Within HSE06, GaMgPt2 (P4/mmm) is found to have a density of states within about 0.4 eV of the Fermi level of 0.190 states/eV per atom.
Within PBEsol, an antimony-for-germanium substitution (Sb_{Ge}) (site 1 of 2) in Ge5SnY8 (I-4) (1-in-10 replacement) is found to have a density of states within about 0.4 eV of the Fermi level of 0.539 states/eV per atom.
Ge3Sn (R3m) was studied in HISS, where its density of states within about 0.4 eV of the Fermi level equals 0.033 states/eV per atom.
Within mBEEF, B6Nb7S (C2) (middle one of the dopant pairs) is found to have a density of states within about 0.4 eV of the Fermi level of 0.366 states/eV per atom.
Mn substituting for Ni (9-fold site) in a sheet of TaNi2Te3 (1 in 12) was studied in PBEsol, where its density of states within about 0.4 eV of the Fermi level equals 0.567 states/eV per atom, its spin polarisation near the Fermi level equals -4.46 %, its net spin moment of the cell equals 3.212 μB and its largest spin moment on one atom equals 2.673 μB.
A molybdenum-for-platinum substitution (Mo_{Pt}) in fluorite-type platinum dialuminide (Fm-3m) (1-in-16 replacement) was studied in WC, where its density of states within about 0.4 eV of the Fermi level equals 0.399 states/eV per atom.
A neutral Rh vacancy (site 2 of 2) in RuRh3Al4 (Pmmm) (32-atom cell) was studied in r2SCAN, where its density of states within about 0.4 eV of the Fermi level equals 0.216 states/eV per atom.
Within TPSS, a zirconium-for-vanadium substitution (Zr_{V}) in SbSiV (P4/nmm) (1-in-8 replacement) is found to have a density of states within about 0.4 eV of the Fermi level of 0.334 states/eV per atom.
Within r2SCAN, BaGa3Pt (I4mm) is found to have a density of states within about 0.4 eV of the Fermi level of 0.456 states/eV per atom.
Within r²SCAN+SOC, Ca2GaPt2 (P-1) is found to have a density of states within about 0.4 eV of the Fermi level of 0.330 states/eV per atom.
Within r2SCAN, Hf3CSb (Cmcm) is found to have a density of states within about 0.4 eV of the Fermi level of 0.388 states/eV per atom.
A bismuth-for-silicon substitution (Bi_{Si}) (site 1 of 3) in Ni2Si3V (P-4m2) (x_Bi = 16.7%) was studied in HSE06, where its density of states within about 0.4 eV of the Fermi level equals 0.305 states/eV per atom, its spin polarisation near the Fermi level equals 19.13 %, its net spin moment of the cell equals 4.076 μB and its largest spin moment on one atom equals 1.891 μB.
A tin-for-aluminum substitution (Sn_{Al}) (site 4 of 6) in AgAl6Cu3 (P3m1) (1-in-24 replacement) was studied in optB88-vdW, where its density of states within about 0.4 eV of the Fermi level equals 0.291 states/eV per atom.
Within optB88-vdW, a neutral tellurium-site vacancy (V_{Te}) in CHfTeZr (P63mc) (calculated in a cell of 32 atoms) is found to have a density of states within about 0.4 eV of the Fermi level of 0.335 states/eV per atom.
An iron-for-aluminum substitution (Fe_{Al}) (next to 9 Al and 3 Mn) in Al8Mn5 (R3m) (1-in-16 replacement) was studied in PBEsol, where its density of states within about 0.4 eV of the Fermi level equals 0.695 states/eV per atom, its spin polarisation near the Fermi level equals -9.82 %, its net spin moment of the cell equals 2.893 μB and its largest spin moment on one atom equals 1.060 μB.
Within LDA, Zn substituting for Cu (7-fold site) in YCu3P2 (P-3m1) (16.7% Zn) is found to have a density of states within about 0.4 eV of the Fermi level of 0.231 states/eV per atom.
Within PBEsol+SOC, a cadmium-for-nickel substitution (Cd_{Ni}) in L12 FeNi3 (Pm-3m) (1-in-24 replacement) is found to have a density of states within about 0.4 eV of the Fermi level of 0.934 states/eV per atom, a largest spin moment on one atom of 2.832 μB and a largest orbital moment on one atom, in size of 0.060 μB.
Neutral interstitial nitrogen (N_{i}) in BHf4N3 (Pm-3m) (calculated in a cell of 32 atoms) was studied in TPSS, where its density of states within about 0.4 eV of the Fermi level equals 0.245 states/eV per atom.
A neutral molybdenum-site vacancy (V_{Mo}) (site 4 of 7) in Mo7N4W (Pmm2) (calculated in a cell of 24 atoms) was studied in r2SCAN, where its density of states within about 0.4 eV of the Fermi level equals 0.535 states/eV per atom.
A tungsten-for-molybdenum substitution (W_{Mo}) (next to 4 Mo and 12 Ru) in Mo3Ru7Ti3 (R3m) (1-in-12 replacement) was studied in HSE06, where its density of states within about 0.4 eV of the Fermi level equals 0.721 states/eV per atom.
A hafnium-for-gold substitution (Hf_{Au}) in Au3Cu (Pm-3m) (x_Hf = 3.7%) was studied in HSE06, where its density of states within about 0.4 eV of the Fermi level equals 0.249 states/eV per atom.
L12 titanium trialuminide (Pm-3m) was studied in AM05, where its density of states within about 0.4 eV of the Fermi level equals 0.572 states/eV per atom.
Ga8Ge (C2/m) was studied in PBEsol, where its density of states within about 0.4 eV of the Fermi level equals 0.400 states/eV per atom.
Within HSE06, Mo6PS7Sr (P1) (middle one of the dopant pairs) (remark: doubtful: the cells may differ in a second way, such as a distortion that only some of them made, so their differences needn't come from the stated change) is found to have a density of states within about 0.4 eV of the Fermi level of 0.297 states/eV per atom.
Within r²SCAN+SOC, Pb substituting for As (next to 3 Hf and 3 Ta) in HfTa3C2As2 (P3m1) (1 in 8) is found to have a density of states within about 0.4 eV of the Fermi level of 0.256 states/eV per atom.
Cu2GeMnTe4 (Fmm2) was studied in r2SCAN, where its density of states within about 0.4 eV of the Fermi level equals 0.147 states/eV per atom, its spin polarisation near the Fermi level equals -12.36 % and its largest spin moment on one atom equals 4.331 μB.
A neutral palladium-site vacancy (V_{Pd}) in AgPdZr4 (P4/mmm) (calculated in a cell of 24 atoms) was studied in HSE06, where its density of states within about 0.4 eV of the Fermi level equals 0.532 states/eV per atom.
Within r²SCAN-L, Nb5ScTa3 (Imm2) is found to have a density of states within about 0.4 eV of the Fermi level of 1.384 states/eV per atom.
CHf4N6Zr3 (Cm) was studied in HSEsol, where its density of states within about 0.4 eV of the Fermi level equals 0.260 states/eV per atom.
Within HSE06, a neutral lead-site vacancy (V_{Pb}) in O6PbRu2Zr (R3) (calculated in a cell of 40 atoms) is found to have a density of states within about 0.4 eV of the Fermi level of 0.127 states/eV per atom, a spin polarisation near the Fermi level of -95.32 %, a net spin moment of the cell of 10 μB and a largest spin moment on one atom of 1.250 μB.
BiHg4In2SbSr2 (Cm) was studied in PBEsol, where its density of states within about 0.4 eV of the Fermi level equals 0.306 states/eV per atom and its energy of mixing from SrHg2InBi and SrHg2InSb in the C2/m structure equals 0.786 meV/atom.
Within PBEsol, Al4AsN2P (P3m1) is found to have a density of states within about 0.4 eV of the Fermi level of 0.061 states/eV per atom.